formula & space group & system & theory & remark & defect formation energy [eV] \\
\hline
GaN & #136 & neutral vacancy on the nitrogen sublattice (V$_\text{N}$), Ga-rich environment, 32 atoms per supercell & MACE-MPA-0 (machine-learned potential) & - & 2.36 \\
InCaGe & #194 & neutral calcium-on-indium antisite defect (Ca$_\text{In}$), vs. pure elements, 36 atoms/cell & r2SCAN+SOC & doubtful: it includes the strain energy of another functional's geometry & 0.31 \\
Al$_{3}$In$_{4}$Sb$_{7}$ & #8 & neutral vacancy on the aluminum sublattice (V$_\text{Al}$) (site 1 of 3), vs. pure elements, 42 atoms/cell & MACE-MPA-0 (machine-learned potential) & - & 1.31 \\
ScIn6AlN8 & C2/m & neutral In vacancy (site 1 of 3), 32-atom cell, from the pure elements & DFT (r2SCAN) & - & 5.11 \\
YAg5 & F-43m & neutral Ag-on-Y antisite, 24-atom cell, Ag-rich & DFT (LDA) & doubtful: it includes the strain energy of another functional's geometry & 1.74 \\
Zn$_{3}$Cd$_{5}$Se$_{8}$ & #8 & neutral vacancy on the selenium sublattice (V$_\text{Se}$) (site 8 of 8), vs. pure elements, 32 atoms/cell & PET-OMAD-S+D3(BJ) (machine-learned potential) & - & 2.57 \\
In$_{2}$Pt$_{4}$HfSc & #187 & neutral indium-on-platinum antisite defect (In$_\text{Pt}$) (next to 1 Hf, 3 In, 4 Pt and 3 Sc), vs. pure elements, 32 atoms/cell & r2SCAN+SOC & doubtful: it includes the strain energy of another functional's geometry & 0.98 \\
EuPO4 & P21/c & neutral O vacancy (site 2 of 4), 24-atom cell, from the pure elements & MACE-MPA-0 (machine-learned potential) & - & 3.05 \\
Ti$_{4}$C$_{3}$O & #166 & neutral nitrogen interstitial (N$_\text{i}$), vs. pure elements, 32 atoms/cell & mBEEF & doubtful: it includes the strain energy of another functional's geometry & 1.61 \\
Al$_{3}$B$_{2}$As$_{5}$ & #119 & neutral vacancy on the boron sublattice (V$_\text{B}$), vs. pure elements, 50 atoms/cell & PET-OMat-S+D3(BJ) (machine-learned potential) & - & 1.19 \\
HfPbO$_{3}$ & #46 & neutral vacancy on the lead sublattice (V$_\text{Pb}$), vs. pure elements, 30 atoms/cell & SevenNet-l3i5 (machine-learned potential) & - & 3.15 \\
Au$_{4}$MgBa$_{2}$Ge$_{3}$ & #115 & neutral magnesium-on-gold antisite defect (Mg$_\text{Au}$) (site 3 of 3), vs. pure elements, 30 atoms/cell & DFT (r2SCAN) & - & 1.37 \\